Simulation summary

NbOI2-type NbOCl2 monolayer, at -2% strain along the metal-oxygen chain axis with the other axis held, uniform polarization reversal at fixed lattice by r2SCAN (remark: not checked against measurements) → barrier to ferroelectric switching 0.70 meV per 8-atom cell
NbOI2-type TiOI2 monolayer, uniform polarization reversal at fixed lattice by r²SCAN+rVV10 (remark: not checked against measurements) → barrier to ferroelectric switching 96.55 meV per 8-atom cell
NbOI2-type NbOBr2 monolayer, at +2% strain along the metal-oxygen chain axis with the other axis held, uniform polarization reversal at fixed lattice by HSE06 on r²SCAN+rVV10 geometries (remark: not checked against measurements; not at this method's own saddle) → barrier to ferroelectric switching 118.19 meV per 8-atom cell